{"compound": "InGaZnO4 in a low-density amorphous state at 5.53 g/cm³", "system": "O atom (bonded to 2 In and 2 Zn; 2.95 Å from the defect) at an O vacancy holding one H (charge -1; as H on metal; the missing O was bonded to 1 In and 2 Ga; nearest metals Ga at 1.6 Å, In at 2.3 Å, Ga at 2.6 Å, Zn at 3.5 Å and Ga at 3.5 Å)", "method": "r²SCAN", "remark": "such values missed their lab check; a learned potential made the glass; metals trap two of the electrons, and in HSE06 such forms are almost never as stable as charge +1; includes a lasting rearrangement of the glass", "oxygen-17 quadrupolar coupling C_Q [MHz]": -4.13, "asymmetry parameter of the nuclear quadrupole interaction": 0.33}
{"compound": "a-InGaZnO (In:Ga:Zn = 1:1:2)", "system": "O atom (bonded to 2 In and 1 Zn; to 2 In and 2 Zn without the defect; 2.81 Å from the defect) at an O vacancy (charge +2; the missing O was bonded to 1 In, 1 Ga and 2 Zn; nearest metals Zn at 2.4 Å, In at 2.4 Å, Zn at 2.6 Å, Ga at 2.8 Å and Ga at 3.6 Å)", "method": "HSE06 on r2SCAN geometries", "remark": "such values missed their lab check; a learned potential made the glass; includes a lasting rearrangement of the glass", "oxygen-17 quadrupolar coupling C_Q [MHz]": 5.00}